monoclinic SiO<sub>2</sub> [Cc], +3% shear strain between [010] and [001] | HSE06 | mean nearest-neighbor separation 1.606 Å | shortest Si nearest-neighbour distance 1.602 Å | first-shell Si bond distance (max.) 1.611 Å
tetragonal ordered Si<sub>0.5</sub>Sn<sub>0.5</sub> [P4<sub>1</sub>22], +5.4% shear strain between [100] and [001] | r2SCAN | mean nearest-neighbor separation 2.513 Å | shortest Sn nearest-neighbour distance 2.588 Å | first-shell Sn bond distance (max.) 2.768 Å
Cu2Ag [I4/mmm], on the lattice of Pd2Ag | PBEsol | mean nearest-neighbor separation 2.654 Å | ⟨d⟩ from the Cu site to its 12 NNs 2.749 Å
tetragonal Al<sub>2</sub>RhFe [P4/mmm], on the lattice of FeCoAl2 | PBEsol | mean nearest-neighbor separation 2.428 Å | ⟨d⟩ from the Rh site to its 8 NNs 2.509 Å
W5Mo4 [I4/mmm], +4.5% uniaxial strain along [110], other dimensions held | r2SCAN | mean nearest-neighbor separation 2.740 Å | shortest W nearest-neighbour distance 2.740 Å | first-shell W bond distance (max.) 2.825 Å
cubic V<sub>3</sub>Ge [Pm-3n], on the lattice of V3Sn | r2SCAN | mean nearest-neighbor separation 2.540 Å | ⟨d⟩ from the Ge site to its 12 NNs 2.759 Å
orthorhombic Cd<sub>4</sub>PbSe<sub>5</sub> [Imm2], -4.5% uniaxial strain along [001], other dimensions held | HSE06 | mean nearest-neighbor separation 2.651 Å | shortest Se nearest-neighbour distance 2.620 Å | first-shell Se bond distance (max.) 2.941 Å
monoclinic BiSr<sub>5</sub>PO<sub>2</sub> [Cm], on the lattice of Ba5BiPO2 | r2SCAN | mean nearest-neighbor separation 2.650 Å | mean first-shell distance ⟨R⟩ for the Sr site 2.636 Å
calcium ferrite-type CaAl2O4 [Pnma], +3% biaxial strain in the (001) plane, other dimensions held | r2SCAN | mean nearest-neighbor separation 1.999 Å | shortest O nearest-neighbour distance 1.893 Å | first-shell O bond distance (max.) 2.070 Å
HfNi7 [P-6m2], +3.6% shear strain between [1-100] and [0001] | PBEsol | mean nearest-neighbor separation 2.445 Å | shortest Ni nearest-neighbour distance 2.393 Å | first-shell Ni bond distance (max.) 2.683 Å
Co4Al3Ni [Immm], on the lattice of Co4Pt3Ni | r2SCAN | mean nearest-neighbor separation 2.555 Å | ⟨d⟩ from the Al site to its 12 NNs 2.629 Å
cubic ordered PuAs<sub>0.75</sub>P<sub>0.25</sub> [Pm-3m], +1.5% biaxial strain in the (001) plane, other dimensions held | PBEsol | mean nearest-neighbor separation 2.859 Å | shortest As nearest-neighbour distance 2.859 Å | first-shell As bond distance (max.) 2.902 Å
L12 Co<sub>3</sub>Ta [Pm-3m], +3% uniaxial strain along [111], other dimensions held | r2SCAN | mean nearest-neighbor separation 2.547 Å | shortest Ta nearest-neighbour distance 2.547 Å | first-shell Ta bond distance (max.) 2.599 Å
tetragonal Pd<sub>12</sub>MnHf<sub>3</sub> [P4/mmm], +3% shear strain between [001] and [110] | r2SCAN | mean nearest-neighbor separation 2.751 Å | shortest Hf nearest-neighbour distance 2.719 Å | first-shell Hf bond distance (max.) 2.901 Å
thiogallate-type Al<sub>2</sub>CdSe<sub>4</sub>, +1.6% biaxial strain in the (001) plane, other dimensions held | r2SCAN | mean nearest-neighbor separation 2.446 Å | shortest Al nearest-neighbour distance 2.405 Å | first-shell Al bond distance (max.) 2.411 Å
W3As4 [I4/mmm], on the lattice of W3Si4 | r2SCAN | mean nearest-neighbor separation 2.519 Å | mean first-shell distance ⟨R⟩ for the As site 2.730 Å
orthorhombic Ba<sub>2</sub>HgSbBi [Cmc2<sub>1</sub>], +1.5% biaxial strain in the (001) plane, other dimensions held | r2SCAN | mean nearest-neighbor separation 3.242 Å | shortest Ba nearest-neighbour distance 3.485 Å | first-shell Ba bond distance (max.) 3.649 Å
cubic Co<sub>4</sub>NiTa [F-43m], on the lattice of TaIrCo4 | PBEsol | mean nearest-neighbor separation 2.457 Å | ⟨d⟩ from the Ni site to its 16 NNs 2.765 Å
orthorhombic GaBaBO<sub>4</sub> [Pnma], on the lattice of PbGaBO4 | r2SCAN | mean nearest-neighbor separation 1.666 Å | ⟨d⟩ from the Ba site to its 4 NNs 2.609 Å
TaGeBi [P4/nmm], on the lattice of TaGeSb | r2SCAN | mean nearest-neighbor separation 2.745 Å | ⟨d⟩ from the Bi site to its 9 NNs 3.096 Å
orthorhombic PdO<sub>2</sub>F [C222<sub>1</sub>], on the lattice of NiO2F | PBEsol | mean nearest-neighbor separation 1.637 Å | ⟨d⟩ from the Pd site to its 4 NNs 1.951 Å
tetragonal AlIr<sub>6</sub>Co [P4/mmm], on the lattice of CoCu6Al | PBEsol | mean nearest-neighbor separation 2.511 Å | ⟨d⟩ from the Ir site to its 12 NNs 2.534 Å
monoclinic SnHgCu<sub>2</sub>SSe<sub>3</sub> [Cm], -1.5% uniaxial strain along [001], other dimensions held | r2SCAN | mean nearest-neighbor separation 2.386 Å | shortest Sn nearest-neighbour distance 2.458 Å | first-shell Sn bond distance (max.) 2.574 Å
orthorhombic Ni<sub>4</sub>PtPd<sub>2</sub>Fe [Pmmm], on the lattice of FeCo2PtNi4 | r2SCAN | mean nearest-neighbor separation 2.477 Å | ⟨d⟩ from the Pd site to its 12 NNs 2.532 Å